Calculated properties

- α-cristobalite silicon(IV) oxide(001) (P4₁2₁2, #92), 7.0 Å thick: PBEsol mean distance to the nearest neighbour 1.585 Å, distance between the film's outermost nuclei 6.107 Å, shortest distance between two atoms 1.524 Å
- GST225 (Ge₂Sb₂Te₅) (Cm, #8): PBEsol volume 29.9 Å³/atom
- GaAlNP (P3m1): PBE (remark: without LO-TO splitting) top optical phonon 650 cm-1
- InAl₂GaAs₃Sb(010) (Cm, #8), 6.2 Å thick: LDA (remark: doubtful: it includes the strain energy of another functional's geometry) surface energy 0.78 J/m2